CaRuGa₂ [Pnma] was studied in DFT (r2SCAN), where its Vzz(Ca) equals -2.14 ×10²¹ V/m², its asymmetry parameter of the electric field gradient at Ca equals 0.69, its absolute value of the nuclear quadrupole coupling constant of calcium equals 2.11 MHz, its highest pure quadrupole resonance frequency of calcium equals 0.428 MHz, its Vzz(Ru) equals 6.51 ×10²¹ V/m² and its asymmetry parameter of the electric field gradient at Ru equals 0.82.

FrBaNbS₄ [P2₁/m] was studied in r²SCAN+rVV10, where its Vzz(Nb) equals -4.35 ×10²¹ V/m², its asymmetry parameter of the electric field gradient at Nb equals 0.47, its absolute value of the nuclear quadrupole coupling constant of niobium equals 33.7 MHz and its highest pure quadrupole resonance frequency of niobium equals 5.51 MHz.

Ru₆Ga₅Ge [Cmmm] was studied in DFT (r2SCAN), where its Vzz(Ge) equals -0.27 ×10²¹ V/m², its asymmetry parameter of the electric field gradient at Ge equals 0.43, its absolute value of the nuclear quadrupole coupling constant of germanium equals 1.27 MHz and its highest pure quadrupole resonance frequency of germanium equals 0.208 MHz.

La6CoPd2 [P21/c] was studied in DFT (r2SCAN), where its Vzz(Co) equals 5.12 ×10²¹ V/m², its asymmetry parameter of the electric field gradient at Co equals 0.23, its absolute value of the nuclear quadrupole coupling constant of cobalt equals 52.0 MHz, its highest pure quadrupole resonance frequency of cobalt equals 11.1 MHz, its Vzz(Pd) equals -7.43 ×10²¹ V/m² and its asymmetry parameter of the electric field gradient at Pd equals 0.80.